DFT results

DFT (LDA) run on GaP (P4_2/mnm) finished: calculated minimum direct energy gap = 1.260 eV [measured: GaP (zincblende, F-43m): smallest direct gap = 2.78 eV (300 K, at zone centre)]
DFT (r2SCAN) run on ZrFeNiPd3 (R3m) finished: formation energy from the elements = -0.25 eV/atom
DFT (LDA) run on Ti5GaSb2 (I4/mcm), neutral gallium antisite on the titanium site (6-fold site), 32-atom cell finished: D(E) averaged from about 0.4 eV below to about 0.4 eV above EF = 0.921 states/eV per atom
hybrid DFT (HSE06) run on Co7Al (Fm-3m), neutral aluminum antisite on the cobalt site (next to 12 Co), 32-atom cell, Al-rich (remark: doubtful: it includes the strain energy of another functional's geometry) finished: defect formation enthalpy ΔHf = -1.47 eV
DFT (r2SCAN) run on ZrTi5NbBi (Amm2) finished: formation energy from the elements = -0.05 eV/atom
DFT (r2SCAN) run on SrGe2O5 (P-1), silicon-on-germanium substitution (site 1 of 3), 1 in 8 finished: substitutional energy = -2.71 eV
hybrid DFT (HSE06) run on (11-20) In4GaTe3Se2 surface (R-3m), 4.2 Å film finished: D(E) averaged from about 0.2 eV below to about 0.2 eV above EF = 0.125 states/eV per atom
hybrid DFT (HSE06) run on Nb3MoRu (Cmcm), (010) surface, 16.1 Å film (remark: doubtful: it includes the strain energy of another functional's geometry) finished: surface energy = 3.24 J m⁻²